| crystal | symmetry | method | result |
|---|---|---|---|
| SrLaNiRuO6 | Pc | DFT-r2SCAN | Λ$_{50}$ at 300 K (phonon BTE, r2SCAN) 61.9 nm; four-phonon contribution to the total scattering rate of heat-carrying phonons at 300 K (BTE, r2SCAN) 6.0 % |
| InGeTe | R-3m | r2SCAN+rVV10 | Λ$_{50}$ at 300 K (phonon BTE, r2SCAN) 85.0 nm; four-phonon contribution to the total scattering rate of heat-carrying phonons at 300 K (BTE, r2SCAN) 17.4 % |
| ZnInSbSe | R3m | r2SCAN+rVV10 | Λ$_{50}$ at 300 K (phonon BTE, r2SCAN) 41.9 nm; four-phonon contribution to the total scattering rate of heat-carrying phonons at 300 K (BTE, r2SCAN) 23.1 % |
| ZnMnTi2O6 (zinc manganese titanium oxide) | R3, No. 146 | DFT-r2SCAN | Λ$_{50}$ at 300 K (phonon BTE, r2SCAN) 37.6 nm; four-phonon contribution to the total scattering rate of heat-carrying phonons at 300 K (BTE, r2SCAN) 11.4 % |
| Bi$_4$CdSe$_7$ | P-3m1 | r2SCAN+rVV10 | Λ$_{50}$ at 300 K (phonon BTE, r2SCAN) 22.9 nm; isotope-pure κ$_{ph}$ at T = 300 K, averaged over directions (BTE, r2SCAN) 1.50 W m⁻¹ K⁻¹; four-phonon contribution to the total scattering rate of heat-carrying phonons at 300 K (BTE, r2SCAN) 6.4 %; κ$_L$ along the highest-κ direction at 300 K (r2SCAN, BTE) 1.98 W m⁻¹ K⁻¹ |
| Mg2AlCr3S8 | R-3m | DFT-r2SCAN | Λ$_{50}$ at 300 K (phonon BTE, r2SCAN) 140.7 nm; four-phonon contribution to the total scattering rate of heat-carrying phonons at 300 K (BTE, r2SCAN) 4.0 % |
| AgPd3S4 | P42/m | r2SCAN+rVV10 | Λ$_{50}$ at 300 K (phonon BTE, r2SCAN) 79.0 nm; four-phonon contribution to the total scattering rate of heat-carrying phonons at 300 K (BTE, r2SCAN) 11.9 % |
| SnSbTe$_3$ | P2$_1$/m | r2SCAN+rVV10 | Λ$_{50}$ at 300 K (phonon BTE, r2SCAN) 26.6 nm; four-phonon contribution to the total scattering rate of heat-carrying phonons at 300 K (BTE, r2SCAN) 7.6 % |
| Sm$_3$MnGaS$_7$ | P6$_3$ | DFT-r2SCAN | Λ$_{50}$ at 300 K (phonon BTE, r2SCAN) 48.1 nm; four-phonon contribution to the total scattering rate of heat-carrying phonons at 300 K (BTE, r2SCAN) 4.0 % |
| CaRuO$_4$ | P2/c | DFT-r2SCAN | Λ$_{50}$ at 300 K (phonon BTE, r2SCAN) 12.3 nm; four-phonon contribution to the total scattering rate of heat-carrying phonons at 300 K (BTE, r2SCAN) 5.0 %; proportion of κ$_{lat}$ remaining with grain-boundary scattering in 50 nm grains at 300 K (r²SCAN meta-GGA) 73.3 % |
| ordered Hf$_{0.875}$Ti$_{0.125}$O$_2$ | P-1 | DFT-r2SCAN | Λ$_{50}$ at 300 K (phonon BTE, r2SCAN) 43.3 nm; four-phonon contribution to the total scattering rate of heat-carrying phonons at 300 K (BTE, r2SCAN) 5.2 % |
| Ti$_3$Al$_2$O | P4$_1$32 | DFT-r2SCAN | Λ$_{50}$ at 300 K (phonon BTE, r2SCAN) 60.9 nm; four-phonon contribution to the total scattering rate of heat-carrying phonons at 300 K (BTE, r2SCAN) 3.0 % |
| Ba$_4$TiSn$_3$Si$_{12}$O$_{36}$ | P312 | DFT-r2SCAN | Λ$_{50}$ at 300 K (phonon BTE, r2SCAN) 20.3 nm; four-phonon contribution to the total scattering rate of heat-carrying phonons at 300 K (BTE, r2SCAN) 9.1 % |
| Sn$_2$MoO$_6$ | P4$_2$/mnm | DFT-r2SCAN | Λ$_{50}$ at 300 K (phonon BTE, r2SCAN) 36.5 nm; four-phonon contribution to the total scattering rate of heat-carrying phonons at 300 K (BTE, r2SCAN) 2.6 % |
| Bi$_{10}$Te$_3$ | R-3m | r2SCAN+rVV10 | Λ$_{50}$ at 300 K (phonon BTE, r2SCAN) 17.9 nm; four-phonon contribution to the total scattering rate of heat-carrying phonons at 300 K (BTE, r2SCAN) 25.6 % |
| Ba$_3$WN$_4$ | Pbca | DFT-r2SCAN | Λ$_{50}$ at 300 K (phonon BTE, r2SCAN) 34.4 nm; four-phonon contribution to the total scattering rate of heat-carrying phonons at 300 K (BTE, r2SCAN) 7.8 % |
| AgCuSe$_2$ | C2/m | r2SCAN+rVV10 | Λ$_{50}$ at 300 K (phonon BTE, r2SCAN) 5.6 nm; four-phonon contribution to the total scattering rate of heat-carrying phonons at 300 K (BTE, r2SCAN) 27.0 % |
| Ba$_3$Ir$_2$O$_9$ | R-3c | DFT-r2SCAN | Λ$_{50}$ at 300 K (phonon BTE, r2SCAN) 13.1 nm; four-phonon contribution to the total scattering rate of heat-carrying phonons at 300 K (BTE, r2SCAN) 10.5 %; proportion of κ$_{lat}$ remaining with grain-boundary scattering in 50 nm grains at 300 K (r²SCAN meta-GGA) 72.6 % |
| Mg$_2$ScCr$_3$S$_8$ | R-3m | r2SCAN+rVV10 | Λ$_{50}$ at 300 K (phonon BTE, r2SCAN) 149.3 nm; four-phonon contribution to the total scattering rate of heat-carrying phonons at 300 K (BTE, r2SCAN) 5.0 % |
| monoclinic nickel tungstate | - | DFT-r2SCAN | Λ$_{50}$ at 300 K (phonon BTE, r2SCAN) 41.0 nm; four-phonon contribution to the total scattering rate of heat-carrying phonons at 300 K (BTE, r2SCAN) 3.9 %; κ$_L$(isotopically pure)/κ$_L$(natural) − 1 (r2SCAN, 300 K) 0.84 % |
| ScGe$_3$Te$_6$ | P2$_1$/m | r2SCAN+rVV10 | Λ$_{50}$ at 300 K (phonon BTE, r2SCAN) 7.8 nm; four-phonon contribution to the total scattering rate of heat-carrying phonons at 300 K (BTE, r2SCAN) 10.5 % |
| wolframite-type manganese tungstate | - | DFT-r2SCAN | Λ$_{50}$ at 300 K (phonon BTE, r2SCAN) 21.6 nm; four-phonon contribution to the total scattering rate of heat-carrying phonons at 300 K (BTE, r2SCAN) 4.7 % |
| Mg$_2$HgSe$_3$ | Cc | r2SCAN+rVV10 | Λ$_{50}$ at 300 K (phonon BTE, r2SCAN) 37.5 nm; isotope-pure κ$_{ph}$ at T = 300 K, averaged over directions (BTE, r2SCAN) 1.28 W m⁻¹ K⁻¹; four-phonon contribution to the total scattering rate of heat-carrying phonons at 300 K (BTE, r2SCAN) 26.7 % |
| GdGaO3 | Pnma | DFT-r2SCAN | Λ$_{50}$ at 300 K (phonon BTE, r2SCAN) 59.2 nm; four-phonon contribution to the total scattering rate of heat-carrying phonons at 300 K (BTE, r2SCAN) 5.8 % |
| SrMnSbF | P4/nmm | DFT-r2SCAN | Λ$_{50}$ at 300 K (phonon BTE, r2SCAN) 20.5 nm; four-phonon contribution to the total scattering rate of heat-carrying phonons at 300 K (BTE, r2SCAN) 7.6 % |
| La$_2$Sc$_2$Ga$_2$O | I4/mmm | DFT-r2SCAN | Λ$_{50}$ at 300 K (phonon BTE, r2SCAN) 80.5 nm; four-phonon contribution to the total scattering rate of heat-carrying phonons at 300 K (BTE, r2SCAN) 5.2 % |
| ZnRuO$_4$ | P2/c | DFT-r2SCAN | Λ$_{50}$ at 300 K (phonon BTE, r2SCAN) 17.1 nm; four-phonon contribution to the total scattering rate of heat-carrying phonons at 300 K (BTE, r2SCAN) 6.7 % |
| lanthanum(III) tungstate | C2/c | DFT-r2SCAN | Λ$_{50}$ at 300 K (phonon BTE, r2SCAN) 18.9 nm; four-phonon contribution to the total scattering rate of heat-carrying phonons at 300 K (BTE, r2SCAN) 10.2 % |
| SrAlGeF | P4/nmm | DFT-r2SCAN | Λ$_{50}$ at 300 K (phonon BTE, r2SCAN) 15.4 nm; four-phonon contribution to the total scattering rate of heat-carrying phonons at 300 K (BTE, r2SCAN) 8.0 %; κ$_L$(isotopically pure)/κ$_L$(natural) − 1 (r2SCAN, 300 K) 1.6 % |
| La$_2$GeH$_2$ | I4/mmm | DFT-r2SCAN | Λ$_{50}$ at 300 K (phonon BTE, r2SCAN) 9.3 nm; four-phonon contribution to the total scattering rate of heat-carrying phonons at 300 K (BTE, r2SCAN) 9.3 % |
| CuHgSe$_2$ | I-42d | DFT-r2SCAN | Λ$_{50}$ at 300 K (phonon BTE, r2SCAN) 81.4 nm; four-phonon contribution to the total scattering rate of heat-carrying phonons at 300 K (BTE, r2SCAN) 27.7 % |
| MgMnTe$_2$ | P-4m2 | DFT-r2SCAN | Λ$_{50}$ at 300 K (phonon BTE, r2SCAN) 274.9 nm; four-phonon contribution to the total scattering rate of heat-carrying phonons at 300 K (BTE, r2SCAN) 27.7 % |